gas-phase dissociation CF3C≡CH → CF2CCH + F, parent molecule: 3,3,3-trifluoropropyne; B2GP-PLYP-D3(BJ)//ωB97X-D3(BJ) (remark: not checked against measurements); BDE at 0 K: 4.93 eV
a 2-atom Ru cluster on α-cristobalite SiO2(101) with 4.9 NH2 per nm², lowest form found, unreacted with the surface; HSE06+D3(BJ)//r²SCAN+rVV10 (remark: the same calculation in r2SCAN+rVV10 missed its lab check; the surface is metastable, as it has a lower form); per-atom atomisation energy of the adsorbed cluster into gas-phase atoms, leaving the clean slab: 2.20 eV
MnCl2(10-14), reaction Mn(hfac)2* → Mn vacancy + Mn(hfac)2(g) at a top Mn atom (originally bonded to 5 Cl), lateral cell area of 1.58 nm²; HSE06-D3(BJ)//r²SCAN+rVV10 (remark: not checked against measurements); ΔE_des of the etch product: 2.01 eV
diamond-cubic Ge in Fd-3m, no. 227, interstitial hydrogen complexed with interstitial hydrogen (H_i–H_i), at the measured lattice, charge 0, Cs symmetry, local vibrational mode: the 3rd highest of 4, mainly a rattling of the whole H2 molecule; PBEsol (remark: the cell may be too small); harmonic frequency calculated in the 64-atom host supercell with one k-point: 685 cm-1
TiN in Fm-3m, no. 225, under uniaxial strain perpendicular to (111), in-plane lattice parameters fixed; r2SCAN (remark: not checked against measurements; in r2SCAN an instability sets in before the peak); ideal strength under uniaxial strain (first maximum of the true stress): 104.1 GPa; nominal tensile strain at the stress maximum: 45 %; ideal strength σ_max normalised to the longitudinal elastic modulus: 0.192
O vacancy near the interface between monoclinic HfO2(001) and amorphous SiO2, HfO2 on top, site in the amorphous SiO2 film, 0.6 Å off interface 1, bonds to 1 hafnium and 1 silicon; HSE06 (remark: one site in one model); total spin magnetisation in charge state -2: 0.00 μ_B; shortest interatomic distance across the vacant site, Si-Hf, for charge state q = -2: 2.90 angstrom
SiClF3 adsorbed on Mo/Si-terminated tetragonal MoSi2(110); r²SCAN+rVV10//rev-vdW-DF2 (remark: the same calculation in rev-vdW-DF2 missed its lab check); chemisorption or physisorption energy (negative if bound): -0.54 eV; E_f (vs. HF(g), SiH4(g), HCl(g), H2(g)): -5.51 eV
B3 AlP, substitutional germanium impurity at the phosphorus site (Ge_P), q = -1, defect density 1×10²⁰ cm⁻³, without phonon-carrier scattering; r²SCAN + T-matrix and Boltzmann transport (remark: this method missed its lab check on dopants that give free carriers; the defect's scattering is probably a little low); average inverse relaxation time for phonon-defect scattering at 1 THz (force-constant change ΔK only): 0.013 ns⁻¹; average inverse relaxation time for phonon-defect scattering at 1.5 THz (force-constant change ΔK only): 0.072 ns⁻¹; average inverse relaxation time for phonon-defect scattering at 2 THz (force-constant change ΔK only): 0.27 ns⁻¹; average inverse relaxation time for phonon-defect scattering at 3 THz (force-constant change ΔK only): 3.0 ns⁻¹; average inverse relaxation time for phonon-defect scattering at 4 THz (force-constant change ΔK only): 28 ns⁻¹; average inverse relaxation time for phonon-defect scattering at 6 THz (force-constant change ΔK only): 33 ns⁻¹
reaction Ru(chd)* → Ru* + chd* on Ru(10-11), chd: 1,3-cyclohexadiene; optB88-vdW//rev-vdW-DF2 (remark: the same calculation in rev-vdW-DF2 missed its lab check; DFT didn't follow the whole path); E_a from the adsorbed reactant: 1.31 eV
a single W adatom on bare cubic TaN(100), distorted, unreacted with the surface; r²SCAN+rVV10 (remark: this method missed its lab check; rests on an intact structure that is metastable against reacting with the surface; the slab's magnetism may be an artefact; a soft, vacancy-free slab, unlike the real crystal); binding energy relative to the free atom (positive = bound): 4.20 eV
wurtzite AlN with Ca on 8.33% of the cation sites and Ti on 8.33% of the cation sites, (0001) film at -2% biaxial strain, one quasi-random Al40Ca4Ti4N48 cell; r²SCAN+rVV10 (remark: this method missed its lab check); ε∞ (E ⊥ c): 4.68; ion-clamped dielectric constant parallel to c: 4.99
bilayer of WSSe (Se-W-S from the bottom) on MoSSe (Se-Mo-S from the bottom) in AbA AcA stacking, anion positions in capital letters, lowest plane first, strained to remove the lattice mismatch; r²SCAN+rVV10 (remark: not checked against measurements); energy relative to AbA BaB stacking: 70.65 meV per unit cell; interlayer separation measured between the facing planes of atoms: 3.760 angstrom; potential step (top vacuum minus bottom vacuum): -1393.1 mV
C on Si's site near the interface of SiO2 on the polar faces of 4H-SiC, 1.4 Å into the 4H-SiC from interface 2, the C face, (000-1), of 4H-SiC against SiO2, at a site bonded to 4 C; HSE06 (remark: one site in one model); total spin magnetisation in charge state +1: 1 μ_B; shortest bond length of the C atom, to C, charge state +1: 1.518 angstrom; intrinsic atomic orbital (IAO) partial charge of C in charge state +1: 0.18 e; Hirshfeld spin moment of the C atom carrying the most spin, charge state +1: 0.43 μ_B
pair of neutral Rb and Bi atoms in vacuum, lowest electronic state found, unrestricted calculation; scalar-relativistic MP2 (remark: unlike r2SCAN's); number of spin-up minus spin-down electrons with the atoms 2.4 Å apart: 0.00
amorphous SiN:H containing 20 at.% hydrogen (modeled as Si44N62H26), one HF molecule, most favorable site in one cell, center to nearest glass atom 1.92 Å before insertion, shortest contact after insertion 1.45 Å for H–N; r²SCAN on r²SCAN+rVV10 geometries (remark: not checked against measurements; the glass is a bond-switching model; for the intact gas, which may also react with the glass); solution energy E_sol (gas-phase reference, negative = bound): -0.63 eV
Al in Fm-3m, in shear on (110) along [001], other stresses relaxed; r2SCAN; initial shear modulus: 48 GPa
a shorted capacitor of tetragonal (P4mm) BaTiO3 (001) between SrO-ended SrIrO3(001) electrodes, 17 cation planes thick, ending in TiO2, cubic perovskite SrIrO3 strained to fit the film, abrupt single-domain model; PBEsol with a finer k-mesh on r²SCAN+rVV10 geometries (remark: the same calculation in HSE06 missed its lab check; a band edge may be pinned at the Fermi level); electron injection barrier at the electrode from which the polarization points away: 0.77 eV; conduction-band offset from the electrode Fermi level (P toward the interface): 0.20 eV; p-type SBH (polarization away from the interface): 1.04 eV; p-type SBH (polarization into the interface): 1.61 eV
the reaction CH2C(O)O* → CH2CO* + O* on Cu(111); RPBE//rev-vdW-DF2 (remark: the top lies below the separated reactants or products); E_a from the adsorbed reactant: 0.74 eV
Σ31 (651)[-111] symmetric tilt grain boundary in CsCl-type RuAl; PBEsol + Landauer transport (remark: the same calculation in r2SCAN missed its lab check on pure metals' clean boundaries); RA: 0.564 fΩ m²; mean electron reflectance: 43.5 %; Landauer G/A: 0.7728 ×10¹⁵ S/m²
beta-Si3N4, vacant nitrogen site complexed with a substitutional titanium impurity at the silicon site (Va_N–Ti_Si), charge -2, spin 1/2, on the N site with 3 Si at a mean 1.74 Å, about Cs symmetry, nucleus: Si with 4 N at 1.67 to 1.75 Å, 3.02 Å from the atom with the most spin; HSE06; Voronoi atomic spin population ρ: 0.025 electrons; atomic s spin population ρ_s (PAW sphere): 0.001 electrons; local p-channel spin population (PAW-sphere projection): 0.003 electrons; N_d↑ − N_d↓ in the atom's PAW sphere: 0.004 electrons
Ge-O bond breaking by OH⁻(aq) in GeO2 modeled as a Ge(OH)F2-OGe(OH)3 cluster, explicit solvation by 3 further H2O, 1 mol dm⁻³ etchant, by an associative mechanism; ωB97M-V/SMD//B3LYP-D4 (remark: this method missed its lab check); electronic energy of the product complex relative to the isolated reactants: -189.4 kJ mol⁻¹
amorphous TiO2 with 4.1 OH/nm², reaction [C4H9S]* + MoCl5 → Cl* + [C4H9S]MoCl4 at a full inhibitor layer of butanethiol (bound by BuSH + OH* → C4H9S* + H2O; 2.7 per nm²), lateral cell area: 1.46 nm²; optB88-vdW//r²SCAN+rVV10 (remark: not checked against measurements; from a constrained structure, not a true saddle; one patch of a glass that a learned potential made; the products lie above the transition state); TS energy relative to separated reactants: -1.56 eV
bromellite (BeO), substitutional phosphorus impurity at the beryllium site (P_Be), direction-averaged, q = +3, n_def = 1e20 cm⁻³, carrier-phonon scattering not included; PBEsol (partly with r²SCAN force constants) + T-matrix and Boltzmann transport (remark: the same calculation in r2SCAN missed its lab check on dopants that give free carriers; the defect's scattering is probably a little low; from a small supercell, whose images affect the defect strongly; the force constants are rough); lattice contribution to the thermal conductivity at 200 K: 239 W m⁻¹ K⁻¹; lattice contribution to the thermal conductivity at 400 K: 119 W m⁻¹ K⁻¹; lattice contribution to the thermal conductivity at 600 K: 86.9 W m⁻¹ K⁻¹
Si dangling bond back-bonded to one Ge, one O and one Si near the interface of HfO2/SiO2 on Si0.75Ge0.25(001) pseudomorphically strained to Si, 0.6 Å into the Si0.75Ge0.25 from interface 1, the upper (001) face of Si0.75Ge0.25 against SiO2, total charge 0, reaction: Si-H + HCl → Si-Cl + H2; r²SCAN+rVV10 (remark: one path at one site in one model; an end point may not be fully relaxed; not checked against measurements); activation barrier in the forward direction: 2.61 eV; activation energy for the reverse reaction, E_a,r: 2.17 eV; reaction energy ΔE_r (E_FS − E_IS): 0.44 eV